diffusion of the pair of substitutional Ti and a vacancy on Al sites along the Σ3 (112)[1-10] symmetric tilt grain boundary in CsCl-type IrAl by DFT-PBEsol (remark: not checked against measurements) -> segregation energy relative to the same defect in bulk IrAl (negative = favourable) 0.02 eV